According to TASK, Hf on Si's site near the interface of monoclinic HfO2(001) on amorphous SiO2 (2.6 Å into the amorphous SiO2 from interface 2, at a site bonded to 4 O) (remark: one site in one model; includes a wider rearrangement of the stack; involves a charge at which the stack's own anions bond to each other; its depth differs with its charge; the same calculation in HSE06 missed its lab check) has an E(+2/0) − E_v, m-HfO₂ of 0.53 eV.